Computed values

GFN1-xTB (tight binding) predicts that zinc-blende AlP (F-43m) (+3.38% shear strain between [110] and [001]) has a softest optical mode frequency at q = 0 (negative if unstable) of 359.2 cm-1.

MACE-MPA-0+D3(BJ) (machine-learned potential) predicts that tetragonal Zr2PbSiO8 (I-4, no. 82) (remark: without LO-TO splitting) has a highest phonon wavenumber at q = 0 (without LO–TO splitting) of 767 cm-1.

GGA-PBE predicts that HfVMnOs (F-43m) has a formation energy of -0.30 eV per atom.

GGA-PBE gives orthorhombic RuNbO4 (Cmmm, no. 65) a volume per atom of 11.5 A^3/atom.

AM05 predicts that orthorhombic Ta2VCN2 (Amm2, no. 38) has a calculated VBM–CBM gap of 0.00 eV.

GGA-PBE predicts that hexagonal MgTe (P63mc, no. 186) (at 1.5 GPa) has a ΔV/V_0 of -3.954 %.

GGA-PBE predicts that tetragonal Cs2InBiBrCl5 (I4mm, no. 107) (-2.25% uniaxial strain along [001], other dimensions held) has an average distance from each atom to its closest neighbor of 2.982 Å, a shortest bond length from Bi to its first coordination sphere of 2.723 Å and a first-shell Bi bond distance (max.) of 2.864 Å.

HSEsol gives rhombohedral NiPtF6 (R-3, no. 148) a calculated VBM–CBM gap of 3.97 eV.

r²SCAN predicts that FeMn2F10 (Pc) has a net spin moment of 0.92 Bohr magnetons per atom.

GGA-PBEsol gives trigonal ordered In0.375Sc0.625N (P3m1, no. 156) a m_e* of 0.19 m0.

LDA gives monoclinic InGa2AlAs4 (Cm, no. 8) an a-axis lattice constant of 13.41 Å, a lattice parameter b of 4.047 Å, a length of lattice vector c of 7.019 Å, a density of 5.142 g/cm³, an average distance from each atom to its closest neighbor of 2.448 Å and an angle between the a and c axes of the conventional cell of 100.0 degrees.

GW (G₀W₀@PBEsol) gives tetragonal LaYGa2O6 (P4/mmm, no. 123) a calculated smallest valence-to-conduction band gap at the same k-point of 4.938 eV.

GGA-PBE gives monoclinic Pt2RuIrSi4 (Pm, no. 6) (at 12 GPa) an a-axis lattice constant of 5.460 Å, a lattice parameter b of 3.316 Å, a length of lattice vector c of 6.153 Å, a density of 11.86 g/cm³, an average distance from each atom to its closest neighbor of 2.398 Å and a ⟨d_NN⟩ (Ir site, 10-fold coordination) of 2.635 Å.

PET-OMat-S (machine-learned potential) predicts that orthorhombic ScGeSbTe4 (Cmme, no. 67) has a volume per atom of 30.8 A^3/atom.

GGA-PBE gives RhPtCu6 (P-6m2) (-1% biaxial strain in the (10-10) plane) a calculated VBM–CBM gap of 0.00 eV.

PBE+D3(BJ) predicts that cubic LiAgO (F-43m, no. 216) (remark: without LO-TO splitting) has a highest phonon wavenumber at q = 0 (without LO–TO splitting) of 260 cm-1.

GGA-PBE gives hexagonal Sc2InGaO6 (P-6m2, no. 187) an a-axis lattice constant of 3.446 Å, a length of lattice vector c of 12.04 Å, a density of 4.965 g/cm³ and an average distance from each atom to its closest neighbor of 2.056 Å.

PBE0 gives InAlSb2 (P-4m2) (+0.8% uniaxial strain along [001]) a calculated VBM–CBM gap of 1.92 eV.

GGA-PBEsol gives BaHgO2 (R-3m) a bulk modulus K of 52 GPa.

GGA-PBEsol predicts that monoclinic ordered Sn0.5Si0.5O2 (C2, no. 5) (remark: doubtful: it includes the strain energy of another functional's geometry) has a formation energy of -2.04 eV per atom.

Experimentally, ZnS (F-43m) has a band gap of 3.6 eV (sphalerite, at Γ). GW (G₀W₀@PBE) predicts that zinc-blende ZnS has a calculated VBM–CBM gap of 3.33 eV.

PBE+D4 gives orthorhombic KAlSTe (Pmm2, no. 25) (at 1.5 GPa) a calculated VBM–CBM gap of 0.00 eV.

rSCAN predicts that a sheet of GeSb2Te4 (-2% biaxial strain in its plane) (remark: doubtful) has a VBM depth below vacuum of 4.55 eV.

revPBE gives tetragonal W3Ge2Si4 (I4/mmm, no. 139) (+2.25% biaxial strain in the (001) plane, other dimensions held) a density of electronic states g(E) within roughly 0.2 eV on either side of the Fermi level of 0.134 states/eV per atom.